First-principles data

| formula | symmetry | case | theory | remark | result |
|---|---|---|---|---|---|
| MgTiCuIn | - | (110) film, about 11 Å thick | DFT (r2SCAN) | - | work function φ 4.08 eV |
| Nb6IrSn | Pm-3 | Zn substituting for Sn, 1 in 4 | hybrid DFT (HSE06) | - | DOS within ~0.4 eV of EF 0.721 states/eV per atom |
| FeIr3 | Pm-3m, #221 | - | PBEsol+DMFT | - | maximum long-time d-shell magnetic moment in the paramagnetic phase 1.140 μB; largest instantaneous d-electron local moment 2.169 μB |
| LaYPo2 | P4/mmm, #123 | - | hybrid DFT (HSE06) | - | cell volume per atom 33.9 A^3/atom |
| scheelite-type UGeO4 | - | - | PBEsol+SOC | doubtful | calculated band gap 0.00 eV |
| NaCa3Bi2H | Immm | (100) surface, 11.5 Å film | DFT-PBEsol | - | work function φ 3.36 eV |
| Au3In4Sn2 | I-4m2 | (100) surface, 4.6 Å film | DFT (r2SCAN) | - | DOS within ~0.2 eV of EF 0.501 states/eV per atom |
| YCr2O6 | P-31m, #162 | (10-11) facet, 12.7 Å film | DFT (r2SCAN) | - | E_vac − E_CBM 5.32 eV |
| Hf4TaSe10 | P-3m1, #164 | As-for-Se substitution (site 1 of 5), 1 in 40 | DFT (r2SCAN) | doubtful: it includes the strain energy of another functional's geometry | energy of substitution 2.22 eV |
| InGaN2 | Pmc21, #26 | (010) facet, 11.6 Å film | DFT (r2SCAN) | - | E_vac − E_CBM 4.16 eV |
| Ni3Al2 | Fdd2, #43 | (100) facet, 8.4 Å film | hybrid DFT (HSE06) | - | DOS within ~0.2 eV of EF 0.397 states/eV per atom |
| GdPd2Ga2Si | Cmmm, #65 | - | DFT (r2SCAN) | - | energy of mixing ΔE_mix (reference states: GdPd2Ga3 and GdPd2Si3, both in space group P6/mmm) -25.78 meV per atom; Poisson's ratio (Hill) 0.291; polycrystalline P-wave velocity 4.947 km s⁻¹; S-wave velocity of the polycrystalline material 2.687 km s⁻¹; Debye temperature from elastic constants 347.0 K |
| AsSeCl | C2/m, #12 | sheet, 3 layers | EV93 | - | electron band mass 0.62 mₑ |
| Sr2Ni4SiGe | P21/m, #11 | - | PET-OMat-S (machine-learned potential) | - | G_VRH 26.28 GPa; VRH Young's modulus 69.41 GPa; maximum zone-centre vibrational frequency of the computational cell 378.4 cm-1; Poisson's ratio (Hill) 0.321; polycrystalline P-wave velocity 4.218 km s⁻¹; S-wave velocity of the polycrystalline material 2.167 km s⁻¹ |
| La2Ni3Si2 | C2/m, #12 | (001) facet, 11.9 Å film | PET-OMat-S (machine-learned potential) | - | specific surface energy 1.28 J m⁻² |
| Cr2CoB2 | P4/mbm, #127 | - | DFT-PBEsol | without LO-TO splitting | maximum zone-center phonon frequency (no LO-TO splitting) 793 cm-1 |